Simulation summary

With r²SCAN+rVV10, we obtain for a neutral Te atom on P's site in clean GaP(110) (1.25 nm² cell) a net atomic charge of Te from Bader analysis, top layer of -0.50 e, a second-layer Te Bader charge of -0.54 e, a net Bader charge on the Te atom in the third atomic layer of -0.58 e, a Bader charge of Te in layer 4 of -0.56 e and a Te Bader charge, sixth atomic layer of -0.56 e.